According to HSE06, ordered Ag2ZnSiSe1.5S2.5 in P1, no. 1 has a theoretical minimum direct energy gap of 2.669 eV.
At the r2SCAN0 level, ordered Ge0.5Si0.5C in P-4m2, no. 115 shows a theoretical band-gap energy of 3.24 eV.